DFT-r2SCAN run on Rb3YbV2O8 (space group P-3m1, No. 164) finished: hole effective mass in the ab plane = 9.6 m_e
r2SCAN shifted to the HSE06 gap run on InNb3O9 (space group P21, No. 4) finished: direct absorption onset at α = 1 μm⁻¹ = 4.61 eV, calculated energy difference ΔE (absorption onset minus band gap) = 0.32 eV, direct absorption onset at α = 10 μm⁻¹ = 4.77 eV, direct optical absorption coefficient α at λ = 589 nm = 0.00 per μm, limiting efficiency of a 0.5-micrometre-thick solar cell based on the direct absorption spectrum = 0.0 %
DFT-r2SCAN run on Ir2Zn6Ga (space group C2/m, No. 12), Ir-193 Moessbauer spectrometry finished: Ir IS vs. Ir metal = -1.00 mm/s
DFT-HSE06 run on V4MoSe10 (space group R3m, No. 160) finished: calculated band gap = 0.28 eV